DFT results

Crystal, Symmetry, Theory, Theoretical energy band gap [eV]
lithium orthomolybdate, #15, hybrid DFT (HSE06), 4.58